DFT results

- Pb₂HfTiO₆ (I4mm, #107): SCAN hole effective mass (harmonic mean over directions) 0.526 mₑ
- MgCdZnO₃ (P1, #1), P1-ordered, unlike-pair fraction 69%: PBEsol me* 0.17 mₑ
- In₃GaN₄ (P6₃mc, #186): PBE heat of formation 0.0 eV/atom
- Li₂BiNbO₆ (R3̄, #148): PBE lowest q = 0 optical phonon frequency ν_opt (minus sign if imaginary) 112.7 cm^-1
- TlAlAs₂ (P4/mmm, #123), under an applied pressure of 3 GPa: PET-MAD-S 1.6 (machine-learned potential) (remark: without LO-TO splitting) highest Γ-point phonon frequency 249 cm^-1
- M-type lutetium orthotantalate (C2/c, #15): PBEsol density 9.882 g/cc, average nearest-neighbour interatomic distance 1.960 angstrom, lattice constant a 6.883 angstrom, unit-cell edge length b 10.80 angstrom, c-axis length 5.017 angstrom, β (conventional cell) 130.8 ° [experimental value: LuTaO4 (phase not stated): density = 9.75 g/cm³]
- ZnI₂O₆ (P2₁, #4), biaxially strained by -0.75% in the (001) plane: r²SCAN first-shell O bond distance (max.) 2.096 angstrom, strain perpendicular to the (001) plane 0.537 %
- CuInSn₂P₄ (I4̄, #82): PET-MAD-S 1.6 (machine-learned potential) volume per atom 23 Å3/atom
- Zn₂SSe (P4̄m2, #115): PET-OMat-S (machine-learned potential) volume per atom 22 Å3/atom
- MgZnO₂ (P3m1, #156), under biaxial strain of +2% in the (0001) plane, other dimensions fixed: PET-OMat-S (machine-learned potential) lowest q = 0 optical phonon frequency ν_opt (minus sign if imaginary) 137.6 cm^-1
- Pt₄Ge₃Si₃ (P6̄m2, #187): PBEsol electronic density of states near the Fermi level (within about 0.2 eV) 0.356 states/eV per atom
- AlBN₂ (P4̄m2, #115): r²SCAN (remark: doubtful) hole effective mass (harmonic mean over directions) 0.720 mₑ
- SrPbHf₂O₆ (P4/mmm, #123), cell parameters taken from SrCaHf₂O₆: LDA average nearest-neighbour interatomic distance 2.177 angstrom, avg. NN distance at the Pb site (12 neighbors) 2.876 angstrom
- BaCaTi₂O₆ (Imm2, #44), biaxially strained by -1% in the (100) plane: PBEsol me* 0.81 mₑ
- rutile tantalum(IV) oxide: r²SCAN electronic density of states near the Fermi level (within about 0.2 eV) 0.411 states/eV per atom
- rutile titania (P4₂/mnm, #136): r²SCAN lowest q = 0 optical phonon frequency ν_opt (minus sign if imaginary) 77.29 cm^-1, direction-averaged optical dielectric constant 6.997, long-wavelength refractive index n∞ averaged over polarisation directions 2.645 [experimental value: electronic permittivity = 7.37 (rutile, weighted mean over directions), refractive index = 2.62 (rutile, smaller of the two principal indices)]